Q: What does r2SCAN give for a neutral Mo monovacancy (next to 6 Al and 8 Mo) in Mo4Al3 (I4/mmm) (35-site supercell)?
A: The DOS near EF (about ±0.4 eV) is 0.554 states/eV per atom.

Q: What does TPSS give for Nb2Pt2S7Br (Cm) (well-separated dopants) (remark: doubtful: the average over energy may be far from the value at the Fermi level itself, and can even change the other way)?
A: The DOS near EF (about ±0.4 eV) is 0.374 states/eV per atom.

Task: estimate the PBEsol result for a neutral Y-on-Ba antisite defect in Ba2YHfO6 (Fm-3m) (40-site supercell).
Answer: DOS near EF (about ±0.4 eV) 0.698 states/eV per atom

Q: What does r2SCAN give for Ag replacing W in alpha-tungsten diphosphide (sublattice concentration 1/12)?
A: The DOS near EF (about ±0.4 eV) is 0.317 states/eV per atom.